Compound & System & Theory & Remark & Result \\
\hline
amorphous In-Ga-Zn oxide (In:Ga:Zn = 2:1:2) & O atom (bonded to 1 Ga and 3 Zn; 2.85 Å from the defect) at an O vacancy (charge +2; the missing O was bonded to 1 In, 1 Ga and 1 Zn; nearest metals Ga at 1.9 Å, Zn at 2.0 Å, In at 2.6 Å, Ga at 3.3 Å and Ga at 3.3 Å) & LAK on r²SCAN geometries & such values missed their lab check; a learned potential made the glass; includes a lasting rearrangement of the glass & quadrupole coupling C_Q of ¹⁷O 3.01 MHz \\
amorphous 2:1:1 indium-gallium-zinc oxide & O atom (bonded to 4 In; 2.60 Å from the defect) at interstitial H (charge +1; as a hydroxyl; nearest metals In at 2.5 Å, In at 2.5 Å, Ga at 2.5 Å, Ga at 2.5 Å and In at 2.9 Å) & r2SCAN & such values missed their lab check; a learned potential made the glass & quadrupole coupling C_Q of ¹⁷O 3.19 MHz; field-gradient asymmetry η 0.76 \\
amorphous In-Ga oxide (In:Ga = 2:1) & O atom (bonded to 2 In and 1 Ga; 2.89 Å from the defect) at an O vacancy holding two H (charge 0; as two H on metals; the missing O was bonded to 1 In and 2 Ga; nearest metals Ga at 1.9 Å, Ga at 2.0 Å, In at 2.5 Å, In at 3.1 Å and In at 3.3 Å) & LAK on r²SCAN geometries & such values missed their lab check; a learned potential made the glass; the sign means little, as η is near 1 & quadrupole coupling C_Q of ¹⁷O 4.70 MHz \\
amorphous 1:3:6 indium-gallium-zinc oxide & O atom (bonded to 1 In, 1 Ga and 2 Zn; 3.49 Å from the defect) at interstitial H (charge +1; as a hydroxyl; nearest metals Zn at 2.2 Å, Zn at 2.4 Å, Ga at 2.4 Å, In at 2.7 Å and Zn at 2.8 Å) & r2SCAN & such values missed their lab check; a learned potential made the glass & quadrupole coupling C_Q of ¹⁷O 2.72 MHz; field-gradient asymmetry η 0.68 \\
amorphous 1:1:2 indium-gallium-zinc oxide & O atom (bonded to 1 In, 1 Ga and 1 Zn; to 1 In, 1 Ga and 2 Zn without the defect; 1.81 Å from the defect) at interstitial H (charge -1; as a hydroxyl; nearest metals Zn at 2.5 Å, Zn at 2.5 Å, Zn at 2.7 Å, Ga at 2.8 Å and In at 3.1 Å) & r2SCAN & such values missed their lab check; a learned potential made the glass; it may ionize in a larger cell; metals trap two of the electrons, and in HSE06 such forms are almost never as stable as charge +1; includes a lasting rearrangement of the glass & quadrupole coupling C_Q of ¹⁷O 3.79 MHz; field-gradient asymmetry η 0.59 \\
a-InGaO (In:Ga = 1:2) & O atom (bonded to 3 In; 3.24 Å from the defect) at an O vacancy (charge +2; the missing O was bonded to 1 In and 2 Ga; nearest metals Ga at 2.4 Å, In at 2.5 Å, Ga at 2.5 Å, In at 3.1 Å and Ga at 3.6 Å) & LAK on r²SCAN geometries & such values missed their lab check; a learned potential made the glass; includes a lasting rearrangement of the glass & quadrupole coupling C_Q of ¹⁷O -3.07 MHz \\
a-GaZnO (Ga:Zn = 1:2) & O atom (bonded to 2 Ga and 2 Zn; 3.75 Å from the defect) at an O vacancy (charge +2; the missing O was bonded to 4 Zn; nearest metals Zn at 2.4 Å, Zn at 2.5 Å, Zn at 2.7 Å, Zn at 2.8 Å and Zn at 3.2 Å) & HSE06 on r²SCAN geometries & such values missed their lab check; a learned potential made the glass & quadrupole coupling C_Q of ¹⁷O 3.78 MHz \\
a-GaZnO (Ga:Zn = 1:1) & O atom (bonded to 1 Ga and 2 Zn; 2.60 Å from the defect) at interstitial H (charge -1; as a hydroxyl; nearest metals Zn at 2.4 Å, Zn at 2.5 Å, Ga at 2.6 Å, Ga at 2.7 Å and Zn at 2.7 Å) & r2SCAN & such values missed their lab check; a learned potential made the glass; metals trap two of the electrons; includes a lasting rearrangement of the glass; the sign means little, as η is near 1 & quadrupole coupling C_Q of ¹⁷O -4.19 MHz; field-gradient asymmetry η 0.92 \\
a-GaZnO (Ga:Zn = 2:1) & O atom (bonded to 2 Ga and 1 Zn; 1.66 Å from the defect) at an O vacancy with two H 3.4 and 5.8 Å away (charge +2; as one H on metal and a hydroxyl; the missing O was bonded to 2 Ga and 1 Zn; the metals nearest to the vacant site are Ga at 1.7 Å, Ga at 2.0 Å, Zn at 2.2 Å, Ga at 3.3 Å and Zn at 3.4 Å) & HSE06 on r²SCAN geometries & such values missed their lab check; a learned potential made the glass; includes a lasting rearrangement of the glass & quadrupole coupling C_Q of ¹⁷O 5.87 MHz \\
amorphous 3:2:1 indium-gallium-zinc oxide & O atom (bonded to 3 In at 2.08 to 2.16 Å), non-defective cell, melt-quench realization 3 & LAK on r²SCAN geometries & such values missed their lab check; a learned potential made the glass & quadrupole coupling C_Q of ¹⁷O 4.60 MHz \\
amorphous-phase Ga$_{2}$O$_{3}$ & O atom (bonded to 3 Ga; to 4 Ga without the defect; 3.26 Å from the defect) at an O vacancy (charge +2; the missing O was bonded to 3 Ga; nearest metals Ga at 1.6 Å, Ga at 2.1 Å, Ga at 2.2 Å, Ga at 3.1 Å and Ga at 3.3 Å) & LAK on r²SCAN geometries & such values missed their lab check; a learned potential made the glass; includes a lasting rearrangement of the glass & quadrupole coupling C_Q of ¹⁷O -3.26 MHz \\
amorphous In-Ga oxide (In:Ga = 1:1) & O atom (bonded to 2 In and 1 Ga at 1.81 to 2.18 Å), defect-free, quenched sample 7 & r²SCAN with semicore states & such values missed their lab check; a learned potential made the glass & quadrupole coupling C_Q of ¹⁷O 6.63 MHz \\
a-InZnO (In:Zn = 1:3) & O atom (bonded to 1 In and 3 Zn; 2.97 Å from the defect) at an O vacancy with one H 4.1 Å away (charge -1; as H on metal; the missing O was bonded to 1 In and 3 Zn; the metals nearest to the vacant site are In at 1.4 Å, Zn at 1.8 Å, Zn at 2.1 Å, Zn at 2.7 Å and Zn at 3.3 Å) & HSE06 on r²SCAN geometries & such values missed their lab check; a learned potential made the glass; it may ionize in a larger cell; metals trap two of the electrons, and in HSE06 such forms are almost never as stable as charge +1 & quadrupole coupling C_Q of ¹⁷O 2.81 MHz \\
amorphous 1:2:1 indium-gallium-zinc oxide & O atom (bonded to 1 In, 1 Ga and 1 Zn at 1.84 to 2.07 Å), non-defective cell, melt-quench realization 7 & r²SCAN with semicore states & such values missed their lab check; a learned potential made the glass & quadrupole coupling C_Q of ¹⁷O -3.81 MHz \\
a-InZnO (In:Zn = 1:5) & O atom (neighbours Zn at 1.96 Å (which has 4 O), Zn at 1.97 Å (4 O), Zn at 2.02 Å (4 O), In at 2.15 Å (3 O); 3.09 Å from the defect) at an O vacancy holding one H (charge -1; as H on metal; the missing O was bonded to 2 In and 2 Zn; nearest metals Zn at 1.8 Å, Zn at 2.0 Å, In at 2.3 Å, In at 2.7 Å and Zn at 3.4 Å) & HSE06 on r²SCAN geometries & such values missed their lab check; a learned potential made the glass; it may ionize in a larger cell; metals trap two of the electrons, and in HSE06 such forms are almost never as stable as charge +1 & quadrupole coupling C_Q of ¹⁷O 0.85 MHz; field-gradient asymmetry η 0.59 \\
a-InZnO (In:Zn = 5:1) & O atom (bonded to 2 In and 2 Zn; 2.86 Å from the defect) at an O vacancy (charge +2; the missing O was bonded to 3 In; nearest metals In at 2.2 Å, In at 2.4 Å, In at 2.7 Å, Zn at 2.9 Å and In at 3.4 Å) & LAK on r²SCAN geometries & such values missed their lab check; a learned potential made the glass & quadrupole coupling C_Q of ¹⁷O -4.10 MHz \\
amorphous-phase In$_{2}$O$_{3}$ & O atom (bonded to 4 In at 2.15 to 2.23 Å), non-defective cell, melt-quench realization 6 & r²SCAN with semicore states & such values missed their lab check; a learned potential made the glass & quadrupole coupling C_Q of ¹⁷O 1.27 MHz \\
amorphous 5:1:6 indium-gallium-zinc oxide & O atom (bonded to 1 In and 3 Zn; 2.93 Å from the defect) at interstitial H (charge -1; as a hydroxyl; nearest metals Zn at 2.6 Å, In at 2.7 Å, Ga at 2.8 Å, In at 2.9 Å and In at 2.9 Å) & r2SCAN & such values missed their lab check; a learned potential made the glass; it may ionize in a larger cell; metals trap two of the electrons, and in HSE06 such forms are almost never as stable as charge +1 & quadrupole coupling C_Q of ¹⁷O 1.33 MHz; field-gradient asymmetry η 0.87 \\
amorphous In-Ga-Zn oxide (In:Ga:Zn = 2:1:3) & O atom (bonded to 1 In and 2 Zn; 2.86 Å from the defect) at interstitial H (charge -1; as H on metal; nearest metals Zn at 1.7 Å, In at 1.8 Å, Zn at 2.7 Å, Zn at 2.8 Å and Zn at 3.0 Å) & LAK on r²SCAN geometries & such values missed their lab check; a learned potential made the glass; usually not the lowest form at this charge; includes a lasting rearrangement of the glass & quadrupole coupling C_Q of ¹⁷O 3.41 MHz \\
amorphous In-Ga-Zn oxide (In:Ga:Zn = 3:1:1) & O atom (bonded to 1 In, 1 Ga and 2 Zn; 3.91 Å from the defect) at an O vacancy holding one H (charge -1; as H on metal; the missing O was bonded to 2 In and 1 Ga; nearest metals In at 2.0 Å, Ga at 2.2 Å, In at 2.3 Å, In at 3.4 Å and Ga at 3.6 Å) & LAK on r²SCAN geometries & such values missed their lab check; a learned potential made the glass; metals trap two of the electrons, and in HSE06 such forms are almost never as stable as charge +1 & quadrupole coupling C_Q of ¹⁷O -2.05 MHz \\
amorphous Ga-Zn oxide (Ga:Zn = 5:1) & O atom (bonded to 3 Ga; 3.16 Å from the defect) at an O vacancy (charge +2; the missing O was bonded to 2 Ga and 1 Zn; nearest metals Ga at 1.6 Å, Ga at 2.4 Å, Zn at 2.8 Å, Ga at 3.4 Å and Ga at 3.6 Å) & r2SCAN & such values missed their lab check; a learned potential made the glass & quadrupole coupling C_Q of ¹⁷O 5.70 MHz; field-gradient asymmetry η 0.32 \\
amorphous In-Zn oxide (In:Zn = 2:1) & O atom (bonded to 3 In at 2.05 to 2.15 Å), defect-free, quenched sample 6 & r²SCAN with semicore states & such values missed their lab check; a learned potential made the glass & quadrupole coupling C_Q of ¹⁷O 3.17 MHz \\
amorphous 1:4:1 indium-gallium-zinc oxide & O atom (bonded to 1 In, 1 Ga and 1 Zn; 3.29 Å from the defect) at an O vacancy holding one H (charge -1; as H on metal; the missing O was bonded to 1 In and 2 Ga; nearest metals Ga at 1.8 Å, Ga at 2.0 Å, In at 2.5 Å, Zn at 3.3 Å and Ga at 3.4 Å) & r2SCAN & such values missed their lab check; a learned potential made the glass; it may ionize in a larger cell; metals trap two of the electrons, and in HSE06 such forms are almost never as stable as charge +1; the sign means little, as η is near 1 & quadrupole coupling C_Q of ¹⁷O -5.11 MHz; field-gradient asymmetry η 0.90 \\
amorphous In-Zn oxide (In:Zn = 1:2) & O atom (bonded to 4 Zn; 3.11 Å from the defect) at interstitial H (charge -1; as H on metal; nearest metals Zn at 1.6 Å, In at 2.2 Å, Zn at 2.4 Å, Zn at 3.1 Å and In at 3.3 Å) & r2SCAN & such values missed their lab check; a learned potential made the glass; usually not the lowest form at this charge & quadrupole coupling C_Q of ¹⁷O 2.70 MHz; field-gradient asymmetry η 0.74 \\